GeSiO4 (space group C2, No. 5) / GGA-PBE (remark: doubtful) / hole mass (harmonic mean over directions): 3.572 m_e
scandium indium nitride Sc3In2N5 (space group R-3m, No. 166), +2% axial strain along [0001] at fixed cross-section / vdW-DF-C09 / hole mass (harmonic mean over directions): 0.418 m_e